Simulation summary

Ba2V3O8(OH) [P21/m, #11] was studied in r2SCAN+U, where its me* (DOS) equals 10 m0, its conduction band effective density of states Nc at 300 K equals 8.5e+20 cm^-3, its E(next same-spin CB) − E(lowest CB) equals 0.52 eV, its effective hole mass for density of states calculations equals 21 m0, its effective density of states at the valence band edge at 300 K equals 2.4e+21 cm^-3 and its splitting between the top valence band and the next same-spin band equals 0.20 eV.
CoSbS (cobalt antimony sulfide) [Pca21, #29] was studied in r²SCAN, where its me* (DOS) equals 3.7 m0, its conduction band effective density of states Nc at 300 K equals 1.8e+20 cm^-3, its gap to the next-higher conduction band equals 0.00 eV, its hole effective mass mp* equals 0.71 m0, its effective hole mass for density of states calculations equals 2.2 m0 and its effective density of states at the valence band edge at 300 K equals 8.3e+19 cm^-3.
Within r2SCAN+rVV10, KPmSe2 [R-3m, #166] is found to have a me* (DOS) of 1.3 m0, a conduction band effective density of states Nc at 300 K of 3.9e+19 cm^-3, a gap to the next-higher conduction band of 2.29 eV, a hole effective mass mp* of 0.72 m0, an effective hole mass for density of states calculations of 1.4 m0 and an effective density of states at the valence band edge at 300 K of 4.1e+19 cm^-3.
ZnGaAlS4 [I-4] was studied in r²SCAN, where its me* (DOS) equals 0.29 m0, its conduction band effective density of states Nc at 300 K equals 3.9e+18 cm^-3, its gap to the next-higher conduction band equals 0.14 eV, its hole effective mass mp* equals 1.2 m0, its effective hole mass for density of states calculations equals 2.9 m0 and its effective density of states at the valence band edge at 300 K equals 1.2e+20 cm^-3.
NaBa4F10 [C2/m] was studied in r²SCAN, where its me* (DOS) equals 2.6 m0, its conduction band effective density of states Nc at 300 K equals 1.1e+20 cm^-3, its hole effective mass mp* equals 15 m0, its effective hole mass for density of states calculations equals 31 m0, its effective density of states at the valence band edge at 300 K equals 4.2e+21 cm^-3 and its splitting between the top valence band and the next same-spin band equals 0.00 eV.
Within r2SCAN+U, LiCoPdF6 [P42nm, #102] is found to have a me* (DOS) of 4.8 m0, a conduction band effective density of states Nc at 300 K of 2.6e+20 cm^-3, an E(next same-spin CB) − E(lowest CB) of 0.00 eV, a hole effective mass mp* of 5.6 m0, an effective hole mass for density of states calculations of 16 m0 and an effective density of states at the valence band edge at 300 K of 1.6e+21 cm^-3.
Within r2SCAN+rVV10, K2HfBr6 (potassium hexabromohafnate) [P21/c, #14] is found to have a me* (DOS) of 3.5 m0, a conduction band effective density of states Nc at 300 K of 1.6e+20 cm^-3, a gap to the next-higher conduction band of 0.00 eV, a hole effective mass mp* of 5.1 m0, an effective hole mass for density of states calculations of 11 m0 and an effective density of states at the valence band edge at 300 K of 9.5e+20 cm^-3.
Within r2SCAN+U+rVV10, CsMnICl6 [C2, #5] is found to have a me* (DOS) of 9.1 m0, a conduction band effective density of states Nc at 300 K of 6.9e+20 cm^-3, an E(next same-spin CB) − E(lowest CB) of 0.77 eV, a separation between the spin-up and spin-down conduction band minima of 1.92 eV, a hole effective mass mp* of 2.9 m0 and an effective hole mass for density of states calculations of 6.8 m0.